Simulation summary

orthorhombic HfF₂I₂ [Cmmm], pressure: 1.5 GPa / vdW-DF-C09 / average volume per atom: 29 A^3/atom